Computed values

- Co2ZnGe in Fm-3m: DFT-PBEsol density of states within about 0.2 eV of the Fermi level 0.657 states/eV per atom, mean Fermi velocity 2.587 10⁵ m/s
- ordered Zr0.5Ti0.5N in P4/mmm: DFT-PBEsol density of states within about 0.2 eV of the Fermi level 0.401 states/eV per atom, mean Fermi velocity 7.560 10⁵ m/s
- TaNb2C3 in P-3m1: rVV10 density of states within about 0.2 eV of the Fermi level 0.344 states/eV per atom
- RuFeBr6 in R3, sheet, 2-layer slab: DFT (LDA) (remark: doubtful) density of states within about 0.2 eV of the Fermi level 1.105 states/eV per atom, spin polarisation near the Fermi level 18.85 %, largest spin moment on one atom 3.413 μB
- CuAl4 in C2/m, (001) surface plane, 11.9 Å thick layer: DFT-PBE density of states within about 0.2 eV of the Fermi level 0.402 states/eV per atom
- PdNiGe2 in P21/m: BLYP density of states within about 0.2 eV of the Fermi level 0.315 states/eV per atom
- ScHfRu2 in P4/mmm, (110) surface, 9.1 Å film: DFT-PBEsol density of states within about 0.2 eV of the Fermi level 0.919 states/eV per atom
- YNi2P2 in I4/mmm, (100) surface, 3.8 Å film: DFT-PBEsol density of states within about 0.2 eV of the Fermi level 0.658 states/eV per atom
- ordered HfSSe0.5Te0.5 in Pm: rev-vdW-DF2 density of states within about 0.2 eV of the Fermi level 0.130 states/eV per atom
- ScAgGe, (10-10) film, about 8 Å thick (on the ordered crystal's own axes), with Cd for the outermost Ag: DFT (LDA) density of states within about 0.2 eV of the Fermi level 0.703 states/eV per atom
- L10 NiCu in P4/mmm, (110) surface, 14.2 Å film: DFT-r2SCAN (remark: doubtful) density of states within about 0.2 eV of the Fermi level 1.198 states/eV per atom
- beta-WP2: DFT-PBEsol density of states within about 0.2 eV of the Fermi level 0.180 states/eV per atom
- NbTiO4 in I-4m2, (100) surface plane, 5.9 Å thick layer: DFT-PBE density of states within about 0.2 eV of the Fermi level 0.370 states/eV per atom, largest spin moment on one atom 0.002 μB
- ordered Al0.75In0.25 in I4/mmm, (100) surface plane, 4.2 Å thick layer: DFT-PBEsol density of states within about 0.2 eV of the Fermi level 0.541 states/eV per atom
- B2 RuAl in Pm-3m, (110) surface, 4.2 Å film: DFT (LDA) density of states within about 0.2 eV of the Fermi level 1.585 states/eV per atom
- Cu3Al2 in C2/m: DFT-PBEsol density of states within about 0.2 eV of the Fermi level 0.247 states/eV per atom